Simulation summary

ordered YMg₁.₅Zn₁.₅ in R3m, no. 160 was studied in DFT (r2SCAN), where its mass per unit volume equals 4.49 g/cc, its formation energy with respect to competing phases equals 16 meV/atom, its cohesive energy per atom equals 2.51 eV/atom and its DOS at EF equals 0.35 per eV per atom.
Ca₃Mo₂O₇ in Cc, no. 9 was studied in r²SCAN+U, where its mass per unit volume equals 4.62 g/cc and its formation energy with respect to competing phases equals 10 meV/atom.
Within r²SCAN+rVV10, HoAsO4 in I41/a is found to have a mass per unit volume of 7.41 g/cc and a formation energy with respect to competing phases of -313 meV/atom.
MgInF5 in C2/c was studied in DFT (r2SCAN), where its mass per unit volume equals 4.26 g/cc, its formation energy with respect to competing phases equals 20 meV/atom and its cohesive energy per atom equals 4.43 eV/atom.
NiAs-type vanadium phosphide was studied in DFT (r2SCAN), where its mass per unit volume equals 4.86 g/cc, its formation energy with respect to competing phases equals -65 meV/atom, its cohesive energy per atom equals 4.95 eV/atom and its DOS at EF equals 0.38 per eV per atom. In experiments on it, the density is 4.7 g/cm³ (hexagonal).
ThCu₆Al₆ in Immm, no. 71 was studied in DFT (r2SCAN), where its mass per unit volume equals 6.72 g/cc, its formation energy with respect to competing phases equals 24 meV/atom, its cohesive energy per atom equals 4.26 eV/atom and its DOS at EF equals 0.27 per eV per atom.
GdBiO3 in R-3 was studied in DFT (r2SCAN), where its mass per unit volume equals 8.66 g/cc, its formation energy with respect to competing phases equals 81 meV/atom and its cohesive energy per atom equals 5.42 eV/atom.
SnH6S2Cl6 in P213 was studied in r²SCAN+rVV10, where its mass per unit volume equals 2.50 g/cc, its formation energy with respect to competing phases equals -37 meV/atom and its cohesive energy per atom equals 2.76 eV/atom.
Within DFT (r2SCAN), Sr₂LaN₂ in R-3m, no. 166 is found to have a mass per unit volume of 4.52 g/cc, a formation energy with respect to competing phases of 10 meV/atom, a cohesive energy per atom of 4.43 eV/atom and a DOS at EF of 0.17 per eV per atom.
Within DFT (r2SCAN), HgAl₂Te₄ in I-4, no. 82 is found to have a mass per unit volume of 5.51 g/cc, a formation energy with respect to competing phases of -22 meV/atom and a cohesive energy per atom of 2.87 eV/atom. When HgAl2Te4 (I-4) is measured, the density is 5.81 g/cm³ (defect chalcopyrite, structure assignment marked uncertain).
PrAuIn in P-62m was studied in DFT (r2SCAN), where its mass per unit volume equals 10.13 g/cc, its formation energy with respect to competing phases equals -61 meV/atom and its DOS at EF equals 0.48 per eV per atom.
ordered Cs₀.₇₅Rb₀.₂₅O₂ in I-42m, no. 121 was studied in DFT (r2SCAN), where its mass per unit volume equals 3.48 g/cc, its formation energy with respect to competing phases equals 51 meV/atom and its cohesive energy per atom equals 3.03 eV/atom.
Y₃GaS₆ in R3, no. 146 was studied in DFT (r2SCAN), where its mass per unit volume equals 3.75 g/cc, its formation energy with respect to competing phases equals 130 meV/atom and its cohesive energy per atom equals 5.18 eV/atom.
Ti₃Te₂ in I4/mmm, no. 139 was studied in r²SCAN+D4, where its mass per unit volume equals 5.93 g/cc, its formation energy with respect to competing phases equals 78 meV/atom and its DOS at EF equals 0.67 per eV per atom.
Within DFT (r2SCAN), TiO(SO4) in Pna21 is found to have a mass per unit volume of 2.85 g/cc, a formation energy with respect to competing phases of -36 meV/atom and a cohesive energy per atom of 5.34 eV/atom. As measured, TiO(SO4) (orthorhombic, Pmn21) has a density of 2.96 g/cm³.
Within DFT (r2SCAN), GaTiOF₅ in P1, no. 1 is found to have a mass per unit volume of 3.78 g/cc, a formation energy with respect to competing phases of 14 meV/atom and a cohesive energy per atom of 5.06 eV/atom.